DFT results

DFT (PBEsol) predicts that orthorhombic MoVP2 [Pmc21] has a density of states within about 0.2 eV of the Fermi level of 0.605 states/eV per atom, a shear modulus (Hill average) of 127.4 GPa, a Young's modulus (Hill average) of 314.0 GPa, a Poisson's ratio (Hill average) of 0.232, a longitudinal speed of sound in a polycrystal of 7.554 km/s and a transverse speed of sound in a polycrystal of 4.461 km/s.
DFT-LDA predicts that Co2NiSi3 [C2/m] has a density of states within about 0.2 eV of the Fermi level of 0.589 states/eV per atom.
HSE06 hybrid DFT predicts that La2ZnAgGe2 [P-6m2] has a density of states within about 0.2 eV of the Fermi level of 0.649 states/eV per atom.
PBEsol+D3(BJ) predicts that InGa3PSb3 [P3m1] (-3% uniaxial strain along [1-100], other dimensions held) has a density of states within about 0.2 eV of the Fermi level of 0.090 states/eV per atom.